Simulation summary

Within HSE, the (001) surface of Ti6Ru5Ir (Immm) (12.9 Å film) is found to have an electron work function of 4.59 eV. Within GGA-PBEsol, Y$_2$Ni$_3$(110) (No. 64) (8.8-Å-thick slab) is found to have an electron work function of 3.46 eV. Within r²SCAN, FeCoPd$_2$Ni$_5$ (No. 8) is found to have an average bond length from Co to its 12 closest atoms of 2.542 Å and an average bond length from Fe to its 12 closest atoms of 2.546 Å. IrAsTe(001) (No. 14) (9.3-Å-thick slab) was studied in LDA, where its CBM depth below vacuum equals 4.89 eV.